First-principles data

According to PBEsol, Ag7Au2Cu in Pm, No. 6 (remark: doubtful: the cell and its end members may not have kept one structure) has a ΔH_mix relative to Ag9Cu (P2/m) and Au9Cu (P2/m) of -28.15 meV atom⁻¹.